Simulation summary

| Formula | Space group | Theory | Result |
|---|---|---|---|
| Hg3HfSe2Cl6 | P-3m1 | r2SCAN+rVV10 | Hf quadrupolar coupling magnitude 177 MHz; position of the highest-frequency peak in the hafnium NQR spectrum 37.8 MHz |
| Al2 Ir3 Sr1 | P6/mmm, #191 | r²SCAN | Ir quadrupolar coupling magnitude 393 MHz; position of the highest-frequency peak in the iridium NQR spectrum 203 MHz |
| Ir1 Pt5 Ti2 | Pbam, #55 | r²SCAN | Ir quadrupolar coupling magnitude 108 MHz; position of the highest-frequency peak in the iridium NQR spectrum 54.1 MHz |
| Ca1 Ir1 O6 Pd1 | P-31c, #163 | r²SCAN | Ir quadrupolar coupling magnitude 183 MHz; position of the highest-frequency peak in the iridium NQR spectrum 91.7 MHz |